Simulation summary

| Compound | Symmetry | Theory | Conduction-band density of states effective mass [m_e] | Smallest principal value of the conduction-band effective mass tensor [m_e] | Heaviest principal electron mass [m_e] | Energy of the next band above the CBM at the same k-point, relative to the CBM [eV] | Valence-band DOS effective mass [m_e] | Hole effective mass in the lightest direction [m_e] |
|---|---|---|---|---|---|---|---|---|
| cubic sodium thiophosphate | - | r2SCAN+rVV10 | 0.60 | 0.61 | 0.61 | 2.11 | 2.57 | 1.29 |
| hexagonal BiRb$_{3}$ | - | r2SCAN+rVV10 | 0.11 | 0.08 | 0.14 | 2.16 | 6.83 | 2.47 |
| Ca$_{2}$F$_{2}$MnSb$_{2}$Zn | P$\bar{4}$m2, #115 | r²SCAN | 3.82 | 1.84 | 4.29 | 0.00 | 0.92 | 0.20 |
| SnI$_{2}$ (tin(II) iodide) | P$\bar{3}$m1, #164 | r²SCAN | 0.42 | 0.27 | 1.25 | 0.72 | 0.79 | 0.55 |
| LiCd$_{2}$InTe$_{4}$ (lithium cadmium indium telluride) | I$\bar{4}$2m, #121 | r2SCAN+rVV10 | 0.16 | 0.16 | 0.18 | 1.16 | 1.74 | 0.65 |
| Na4CuAgSb2 | Amm2 | r2SCAN+rVV10 | 0.42 | 0.20 | 0.72 | 0.11 | 0.61 | 0.44 |
| Br2 K1 Mn1 O1 | P4/mbm | r2SCAN+rVV10 | 3.07 | 1.10 | 1.78 | 0.77 | 5.45 | 0.64 |
| SrMnZnAs$_{2}$ (strontium manganese zinc arsenide) | P3m1, #156 | r²SCAN | 1.63 | 0.52 | 3.20 | 0.25 | 0.57 | 0.27 |